{"compound": "bare molybdenum(110)", "system": "reaction C3H4F3S* → C3H4F3* + S* at a full inhibitor layer of CF3C2H4SH (bound by CF3C2H4SH → C3H4SF3* + ½ H2; 5.9 per nm²), slab cell with a surface area of 1.54 nm²", "method": "transition-state theory on r²SCAN+rVV10", "remark": "this method missed its lab check on layers' densities and losses; the loss may only thin the layer; the product can fall back, so it assumes a further step that takes 1 s; the products may lie far above their lowest places; the top and products are at different molecules of the layer; with estimated vibrations", "log10 of the net rate per site in s⁻¹ at 150 °C, ignoring competing reactions": 4.9, "log10 of the net rate per site in s⁻¹ at 250 °C, ignoring competing reactions": 4.2, "log10 of the net rate per site in s⁻¹ at 350 °C, ignoring competing reactions": 3.5, "log10 of the net rate per site in s⁻¹ at 450 °C, ignoring competing reactions": 3.0}
{"compound": "bare CoSi2(111), ending in a Si-Co-Si trilayer", "system": "reaction MoCl5 → MoCl4* + Cl* at a full inhibitor layer of aniline (bound by aniline → C6H6N* + H*; 3.6 per nm²), less one molecule per cell,, 1.10 nm² cell, gas at 10 Pa", "method": "transition-state theory on optB88-vdW//r²SCAN+rVV10", "remark": "not checked against measurements; from a constrained structure, not a true saddle; with estimated vibrations", "log10 of the net rate per site in s⁻¹ at 250 °C, ignoring competing reactions": 4.1, "log10 of the net rate per site in s⁻¹ at 400 °C, ignoring competing reactions": 4.1, "log10 of the net rate per site in s⁻¹ at 550 °C, ignoring competing reactions": 1.8}
{"compound": "bare TiN(100) slab", "system": "reaction [C3H4F3S]* + Ru(tmm)(CO)3 → [C3H4F3S]Ru(tmm)(CO)2* + CO (Ru(tmm)(CO)3 = tricarbonyl(trimethylenemethane)ruthenium) at a full inhibitor layer of CF3C2H4SH (bound by CF3C2H4SH → C3H4SF3* + ½ H2; 5.6 per nm²), less one molecule per cell,, supercell area 1.78 nm², p_gas = 10 Pa", "method": "transition-state theory on optB88-vdW//r²SCAN+rVV10", "remark": "not checked against measurements; from a constrained structure, not a true saddle; its electronic state is in doubt; the final products' energy is unknown; with estimated vibrations", "log10 of the net rate per site in s⁻¹ at 150 °C, ignoring competing reactions": -49.2, "log10 of the net rate per site in s⁻¹ at 250 °C, ignoring competing reactions": -40.3, "log10 of the net rate per site in s⁻¹ at 350 °C, ignoring competing reactions": -34.1}
{"compound": "amorphous MoO3, OH coverage 4.1 nm⁻² (native MoOx model)", "system": "reaction Ru(tmm)(CO)3 → Ru(tmm)(CO)2* + CO (Ru(tmm)(CO)3 = tricarbonyl(trimethylenemethane)ruthenium) at a full inhibitor layer of butylphosphonic acid (bound by BuPO3H2 + OH* → PC4H10O3* + H2O; 3.4 per nm²), less one molecule per cell,, supercell area 1.46 nm², p_gas = 10 Pa", "method": "transition-state theory on HSE06-D3(BJ)//r²SCAN+rVV10", "remark": "not checked against measurements; a structure isn't fully relaxed; from a constrained structure, not a true saddle; one patch of a glass that a learned potential made; the reference layer relaxed to a lower form; with estimated vibrations", "log10 of the net rate per site in s⁻¹ at 150 °C, ignoring competing reactions": -22.9, "log10 of the net rate per site in s⁻¹ at 250 °C, ignoring competing reactions": -18.5, "log10 of the net rate per site in s⁻¹ at 350 °C, ignoring competing reactions": -15.4}
{"compound": "methyl-terminated amorphous SiO2 with residual OH (2.8 Si-CH3 and 1.4 OH per nm²), a model of SiOCH", "system": "reaction O-H* + Si(NCO)4 → O-Si(NCO)3* + HNCO, supercell area 1.45 nm², p_gas = 10 Pa", "method": "transition-state theory on rev-vdW-DF2//r²SCAN+rVV10", "remark": "this method missed its lab check on sticking probabilities; one patch of a glass that a learned potential made; the slab may have a lower form", "log10 of the net rate per site in s⁻¹ at 150 °C, ignoring competing reactions": -9.6, "log10 of the net rate per site in s⁻¹ at 250 °C, ignoring competing reactions": -8.3, "log10 of the net rate per site in s⁻¹ at 350 °C, ignoring competing reactions": -7.4, "log10 of the net rate per site in s⁻¹ at 450 °C, ignoring competing reactions": -6.8}
{"compound": "amorphous HfO2 with 6.7×10¹⁴ OH/cm²", "system": "reaction O-H* + ZrCl4 → O-ZrCl3* + HCl at a full inhibitor layer of (dimethylamino)trimethylsilane (bound by SiMe3(NMe2) + H* → SiC3H9* + C2H7N; 2.5 per nm²), supercell area 1.19 nm², p_gas = 10 Pa", "method": "transition-state theory on ωB97M-V//r²SCAN+rVV10", "remark": "not checked against measurements; one patch of a glass that a learned potential made; with estimated vibrations", "log10 of the net rate per site in s⁻¹ at 150 °C, ignoring competing reactions": 1.1, "log10 of the net rate per site in s⁻¹ at 250 °C, ignoring competing reactions": 3.0, "log10 of the net rate per site in s⁻¹ at 350 °C, ignoring competing reactions": 2.5}
{"compound": "β-Si3N4(0001) with 6.0 OH and 6.0 NH per nm², carrying the product of O-H* + Mo(NMe2)4 → O-Mo(NMe2)3* + HNMe2", "system": "reaction Mo(NMe2)3* + H2 → MoH(NMe2)2* + HNMe2, supercell area 1.50 nm², p_gas = 10 Pa", "method": "transition-state theory on optB88-vdW//r²SCAN+rVV10", "remark": "not checked against measurements; a bond of the adsorbed molecule is much longer than in the gas; the precursor's own reaction is doubtful; the slab has a lower form", "log10 of the net rate per site in s⁻¹ at 150 °C, ignoring competing reactions": -11.8, "log10 of the net rate per site in s⁻¹ at 250 °C, ignoring competing reactions": -9.1, "log10 of the net rate per site in s⁻¹ at 350 °C, ignoring competing reactions": -7.2, "log10 of the net rate per site in s⁻¹ at 450 °C, ignoring competing reactions": -5.9}
{"compound": "bare copper(100)", "system": "reaction Ru(tmm)(CO)3 → Ru(tmm)(CO)2* + CO* (Ru(tmm)(CO)3 = tricarbonyl(trimethylenemethane)ruthenium), supercell area 1.01 nm², p_gas = 10 Pa", "method": "transition-state theory on r²SCAN+rVV10", "remark": "this method missed its lab check on sticking probabilities; a higher saddle may lie on the way; the adsorbed molecule has a nearly broken bond; the product can fall back, so it assumes a further step that takes 1 s", "log10 of the net rate per site in s⁻¹ at 150 °C, ignoring competing reactions": 1.1, "log10 of the net rate per site in s⁻¹ at 250 °C, ignoring competing reactions": 1.0, "log10 of the net rate per site in s⁻¹ at 350 °C, ignoring competing reactions": 1.0, "log10 of the net rate per site in s⁻¹ at 450 °C, ignoring competing reactions": 0.9}
{"compound": "bare W(110)", "system": "reaction [C6H5O3P]H* + HfCl4 → [C6H5O3P]HfCl3* + HCl at a full inhibitor layer of phenylphosphonic acid (bound by PhPO3H2 → PC6H6O3* + ½ H2; 2.0 per nm²), 1.48 nm² cell, gas at 10 Pa", "method": "transition-state theory on rev-vdW-DF2//r²SCAN+rVV10", "remark": "not checked against measurements; with estimated vibrations", "log10 of the net rate per site in s⁻¹ at 150 °C, ignoring competing reactions": 3.9, "log10 of the net rate per site in s⁻¹ at 250 °C, ignoring competing reactions": 3.2, "log10 of the net rate per site in s⁻¹ at 350 °C, ignoring competing reactions": 2.5}
{"compound": "bare ruthenium(0001)", "system": "reaction TiBr4 → TiBr3* + Br* at a full inhibitor layer of (dimethylamino)trimethylsilane (bound by SiMe3(NMe2) → SiC5H14N* + ½ H2; 1.9 per nm²), supercell area 1.57 nm², p_gas = 10 Pa", "method": "transition-state theory on rev-vdW-DF2//r²SCAN+rVV10", "remark": "not checked against measurements; from a constrained structure, not a true saddle; the adsorbed precursor is ionized, so this holds only at about one per cell; the inhibitors move aside, over an unknown barrier; the product can fall back, so it assumes a further step that takes 1 s; the top may be a constrained point on the way into the layer; with estimated vibrations", "log10 of the net rate per site in s⁻¹ at 250 °C, ignoring competing reactions": 1.3, "log10 of the net rate per site in s⁻¹ at 400 °C, ignoring competing reactions": 1.0, "log10 of the net rate per site in s⁻¹ at 550 °C, ignoring competing reactions": 0.1}
{"compound": "pristine cubic TaN(100), distorted", "system": "reaction Hf(NMe2)4 → C8H23HfN4* + H* (by C-H scission, on the surface's metal atoms; Hf(NMe2)4 = tetrakis(dimethylamido)hafnium) at a full inhibitor layer of ethanol (bound by EtOH → C2H5O* + ½ H2; 7.8 per nm²), less one molecule per cell,, supercell area 1.54 nm², p_gas = 10 Pa", "method": "transition-state theory on rev-vdW-DF2//r²SCAN+rVV10", "remark": "not checked against measurements; a product has no bond to the surface, and might desorb; assumes that the H is carried off; its electronic state is in doubt; the ideal slab's distortion is peculiar to this cell; with estimated vibrations", "log10 of the net rate per site in s⁻¹ at 150 °C, ignoring competing reactions": -31.4, "log10 of the net rate per site in s⁻¹ at 250 °C, ignoring competing reactions": -27.1, "log10 of the net rate per site in s⁻¹ at 350 °C, ignoring competing reactions": -24.1}
{"compound": "hydroxylated m-ZrO2(-111) with 4.5 bridging OH/nm²", "system": "reaction O-H* + Ru(EtCp)(NC4H4) → O-Ru(NC4H4)* + EtCpH (Ru(EtCp)(NC4H4) = (ethylcyclopentadienyl)(pyrrolyl)ruthenium), supercell area 1.33 nm², p_gas = 10 Pa", "method": "transition-state theory on ωB97M-V//r²SCAN+rVV10", "remark": "r2SCAN+rVV10 missed its lab check on sticking probabilities; a higher saddle may lie on the way; an upper limit", "log10 of the net rate per site in s⁻¹ at 150 °C, ignoring competing reactions": -17.1, "log10 of the net rate per site in s⁻¹ at 250 °C, ignoring competing reactions": -10.8, "log10 of the net rate per site in s⁻¹ at 350 °C, ignoring competing reactions": -7.9}